Calculated properties

According to r2SCAN, TiV2C2 (titanium vanadium carbide) [Immm] has a volume per atom of 11.1 A^3/atom.